Simulation summary

Crystal & Space group & Case & Method & Result \\
\hline
In$_{9}$Cu$_{4}$Ca$_{11}$ & Cmmm, #65 & - & r2SCAN & mean atomic volume 25.5 A^3/atom \\
Fe5C2 & C2/c & (11-1) surface & r2SCAN & work function φ 4.32 eV \\
layered lithium niobite & - & - & HSE06 & static ε$_{r}$ 15.0 \\
TaBSe & R$\bar{3}$m, #166 & - & r²SCAN+rVV10 & crystal density 9.97 g/cm³; energy above the convex hull of competing phases -36 meV per atom; atomization energy per atom 6.66 eV per atom; electronic DOS g(E$_{F}$) 0.16 per eV per atom \\